Calculations on trigonal In$_2$Al$_4$N$_3$As$_3$ in P3m1, No. 156 with DFT-r2SCAN yield a cell parameter a of 3.667 Å, a length of lattice vector c of 18.31 Å, a crystal density of 4.705 g cm⁻³, an average nearest-neighbour interatomic distance of 2.137 Å, a min. In–1NN distance of 2.176 Å and a longest In–neighbour distance in the first coordination sphere of 2.207 Å.
Calculations on CaYSe2 in R-3m with DFT-r2SCAN yield a cell parameter a of 4.101 Å, a length of lattice vector c of 20.42 Å, a crystal density of 4.806 g cm⁻³, an average nearest-neighbour interatomic distance of 2.907 Å, a min. Se–1NN distance of 2.899 Å and a longest Se–neighbour distance in the first coordination sphere of 2.933 Å.
Calculations on cubic ErZrCo$_2$ in Fm$\bar{3}$m, No. 225 with DFT-PBEsol yield a cell parameter a of 6.376 Å, a crystal density of 9.644 g cm⁻³, an average nearest-neighbour interatomic distance of 2.761 Å, a min. Co–1NN distance of 2.761 Å and a longest Co–neighbour distance in the first coordination sphere of 2.761 Å.
Calculations on Rb2PbHfSe4 in P-1 (P2/m order) with DFT-r2SCAN yield a cell parameter a of 4.129 Å, a lattice parameter b of 7.510 Å, a length of lattice vector c of 8.183 Å, a crystal density of 5.942 g cm⁻³ and an average nearest-neighbour interatomic distance of 2.926 Å.